formula & space group & system & method & remark & result \\
\hline
CuO (copper oxide) & P4_2/mmc & (101) surface plane, 5.1 Å thick layer & RPBE & - & near-Fermi-level density of states (DOS, window half-width ≈ 0.2 eV) 0.687 states/eV per atom \\
beta-Hg & - & (001) surface plane, 13.3 Å thick layer & DFT-LDA & - & near-Fermi-level density of states (DOS, window half-width ≈ 0.2 eV) 0.241 states/eV per atom \\
Cu & Fm-3m & (001) surface, 10.7 Å film & DFT (PBEsol) & doubtful & near-Fermi-level density of states (DOS, window half-width ≈ 0.2 eV) 0.333 states/eV per atom \\
Mg-Au compound Mg5Au & R32 & - & DFT-LDA & - & near-Fermi-level density of states (DOS, window half-width ≈ 0.2 eV) 0.305 states/eV per atom \\
half-Heusler MgCuBi & - & (110) surface plane, 6.7 Å thick layer & PBE+D3(BJ) & - & near-Fermi-level density of states (DOS, window half-width ≈ 0.2 eV) 0.335 states/eV per atom \\
HfTi2N2O & I4mm & - & revPBE & - & near-Fermi-level density of states (DOS, window half-width ≈ 0.2 eV) 0.462 states/eV per atom \\
TiIrSi2 (titanium iridium silicide) & Pmn2_1 & (100) surface plane, 7.8 Å thick layer & DFT (r2SCAN) & - & near-Fermi-level density of states (DOS, window half-width ≈ 0.2 eV) 0.514 states/eV per atom \\
LiSr2Ge3 (lithium strontium germanide) & Pnnm & (010) surface plane, 5.9 Å thick layer & DFT (PBE) & - & near-Fermi-level density of states (DOS, window half-width ≈ 0.2 eV) 0.167 states/eV per atom \\
HfTaSe4 (hafnium tantalum selenide) & C2/m & atomically thin sheet, number of layers: 1 & PBE+D3(BJ) & - & near-Fermi-level density of states (DOS, window half-width ≈ 0.2 eV) 0.364 states/eV per atom \\
TiRe & - & (010) film, about 9 Å thick ({110} on the underlying cubic axes), with Hf for the outermost Ti & DFT-LDA & - & near-Fermi-level density of states (DOS, window half-width ≈ 0.2 eV) 1.076 states/eV per atom \\
Co-Cu compound CoCu2 & I4/mmm & (001) surface plane, 22.0 Å thick layer & DFT (r2SCAN) & - & near-Fermi-level density of states (DOS, window half-width ≈ 0.2 eV) 0.659 states/eV per atom; spin polarisation near the Fermi level -57.50 %; maximum local spin moment 1.851 Bohr magnetons \\
HfTiN (hafnium titanium nitride) & Pmn2_1 & (100) surface plane, 4.7 Å thick layer & DFT (PBE) & - & near-Fermi-level density of states (DOS, window half-width ≈ 0.2 eV) 1.015 states/eV per atom \\
Ni2GeSi & P2_1/m & (010) surface plane, 3.4 Å thick layer & DFT (PBE) & - & near-Fermi-level density of states (DOS, window half-width ≈ 0.2 eV) 0.634 states/eV per atom \\
NbTiO4 (niobium titanium oxide) & Cmmm & - & DFT (r2SCAN) & - & near-Fermi-level density of states (DOS, window half-width ≈ 0.2 eV) 0.558 states/eV per atom \\
CdI2-type FeBr2 & - & atomically thin sheet, 2L & DFT (PBE) & - & near-Fermi-level density of states (DOS, window half-width ≈ 0.2 eV) 1.056 states/eV per atom; spin polarisation near the Fermi level -100 %; maximum local spin moment 3.363 Bohr magnetons \\
Pt2GeSi & Pmc21 & (010) surface, 11.9 Å film & DFT-LDA & - & near-Fermi-level density of states (DOS, window half-width ≈ 0.2 eV) 0.425 states/eV per atom \\